When the (40$\bar{1}$) surface of Fe$_8$Co$_2$Ga (space group C2/m) is calculated with r2SCAN, the work function is 3.98 eV. We ran r2SCAN on the (123) surface of Gd3Zn11 (space group Immm) and found that its work function is 3.78 eV. We ran r2SCAN on the (113) surface of GdZrCu$_4$Si$_4$ (space group P4/mmm) and found that its work function is 4.36 eV. When the (301) surface of Cu$_8$Ge (space group I4/mmm) is calculated with PBEsol, the work function is 4.93 eV.